We ran PBEsol on neutral B at an interstitial site in TiMo₂Si₆ (titanium molybdenum silicide) (C222) (supercell size: 36 atoms, reference: pure elements) (remark: doubtful: it includes the strain energy of another functional's geometry) and found that its E_f is 1.45 eV.
When a (100)-oriented surface of WMoC (tungsten molybdenum carbide) (I-4m2) (6.5 Å slab) is calculated with r2SCAN, the mean density of states in a window of roughly ±0.2 eV centred on E_F is 0.536 states/eV per atom.
Experimentally, FeB (Pnma) has a work function of 3.6 eV. When a (001)-oriented surface of FeB (iron boride) (Pnma) (7.9 Å slab) is calculated with optB88-vdW, the work function Φ is 4.84 eV.
When neutral S on the Ga site (site 3 of 4) in ordered GaTe₀.₂₅Se₀.₅S₀.₂₅ (P3m1) (supercell size: 32 atoms, reference: pure elements) is calculated with MACE-MPA-0 (machine-learned potential) (remark: doubtful: it includes the strain energy of another functional's geometry), the E_f is 2.55 eV.